CsRbKIrBr6 (F-43m) | PET-OMAD-S (machine-learned potential) | modulus of rigidity (Hill average): 5.51 GPa | Young's modulus (Voigt–Reuss–Hill average): 15.05 GPa | frequency of the highest optical mode at Γ in the computed cell: 233.8 cm-1 | isotropic Poisson ratio (VRH): 0.365
L12 YAl3 (Pm-3m) | PET-OMAD-S (machine-learned potential) | polycrystalline longitudinal elastic wave velocity vl: 6.564 km s⁻¹ | vt (polycrystal): 4.044 km s⁻¹ | elastic Debye temperature θD: 499.1 K
GaAl2P2As (I-4m2), +1.5% biaxial strain in the (001) plane | PBEsol+D3(BJ) | mean atomic volume: 21 Å³ per atom
nickel(II) sulfide (Fm-3m) | DFT-PBEsol | mass density: 5.989 g/cc | mean NN distance: 2.326 Å | cell length a: 4.652 Å | average S-site bond length (6 nearest neighbors): 2.326 Å [measured: NiS (phase not stated): density = 5.5 g/cm³ (298 K, hexagonal)]
Sc3AlB8 (P6/mmm) | SCAN (remark: doubtful: it includes the strain energy of another functional's geometry) | enthalpy of mixing ΔH_mix from the P6/mmm end members ScB2 and AlB2: -14.77 meV per atom
CdSb2 (Pna2_1) | DFT (LDA) | average electron effective mass: 0.10 m_0
Sc2InGaO6 (P-3m1) | DFT-r2SCAN | theoretical direct band gap: 2.698 eV
Sr3TaVO8 (R3m) | DFT-r2SCAN | formation energy from the elements: -3.2 eV per atom
ZrHf2SSe5 (P3m1) | DFT-PBEsol | hole effective mass mh* harmonically averaged over directions: 0.235 m_0
TiMo3S6Te2 (P3m1) | rVV10 | mean atomic volume: 21 Å³ per atom
Ta5MoN6 (P-62m) | PET-OMat-S (machine-learned potential) | second-order elastic constant C44: 181.3 GPa | isotropic Poisson ratio (VRH): 0.249 | polycrystalline longitudinal elastic wave velocity vl: 6.694 km s⁻¹ | vt (polycrystal): 3.871 km s⁻¹ | elastic Debye temperature θD: 578.5 K
HfTi3C2N2 (I4/mmm) | PET-OMAD-S (machine-learned potential) | mean atomic volume: 10 Å³ per atom
trigonal lithium niobate, under biaxial strain of +1% in the (0001) plane, other dimensions fixed | HSE06+BSE | exciton binding energy (lowest direct state): 0.714 eV | spectral position of the lowest-energy bright exciton: 4.530 eV | real part of the complex refractive index at 589 nm with excitonic effects: 2.355 [measured: unstrained LiNbO3 (R3c): refractive index = 2.2 (average index)]
CaCd2ZnTe4 (R3m) | DFT-HSE06 (remark: without LO-TO splitting) | highest optical phonon frequency at Γ: 221 cm-1
Cu2FeBr4 (I-42m) | HSE03 | theoretical band-gap energy: 2.5 eV
Cd3Hg2ZnS6 (P3m1) | DFT-PBEsol | softest optical mode frequency at q = 0 (negative if unstable): 21.19 cm-1